HfGeSi2O8 (Pm) / MACE-MPA-0 (machine-learned potential) / B$_0$: 239 GPa
B$_4$N$_2$AsSb (No. 115) / WC / DOS within ~0.2 eV of E$_F$: 0.133 states/eV per atom